First-principles data

glassy LaAlO3, reaction Al-O + H2S → Al-SH + H-O of one molecule with one Al-O bond, at one 1.72 Å bond picked as typical, with the attacked Al bonded to 4 O, and the leaving O to 1 Al and 2 La at angles of 127° and 127° to the bond, in the product by r²SCAN+rVV10 (remark: a learned potential made the glass; other bonds change too; the molecule falls apart with no barrier; the attacked bond doesn't fully break) => attacked-Al Bader charge 2.48 e, Bader effective charge of the departing O atom -1.45 e, net Bader charge on the reacting molecule's S -0.72 e, Bader charge of the transferred hydrogen 0.59 e